Calculated properties

With scattering in proportion to the density of states in r2SCAN, we obtain for lithium thioantimonate (Li3SbS4) in I-42m (temperature: 300, doping: 19) a Seebeck coefficient at 300 K and an electron concentration of 10¹⁹ cm⁻³ (scattering rate proportional to the DOS) of -307 uV/K and a thermoelectric power for 10¹⁹ holes/cm³ at 300 K in the DOS scattering model of 475 uV/K.